Computed values

Task: estimate the HSE06 ΔSCF on r2SCAN+rVV10 geometries result for a Cl atom (bonded to Ti; Cl-Ti 2.20 Å) of intact adsorbed TiCl4 on amorphous HfO2 with 6.7 F per nm² (coverage 0.84 per nm²) (remark: not checked against measurements; one small patch, and a learned potential made the glass; the surface is metastable, as it has a lower form; a bond of the surface opens).
Answer: EB(Cl 2p3/2) − EB(Cl 2p3/2, Cl bonded to Ti in TiCl4 gas) -2.33 eV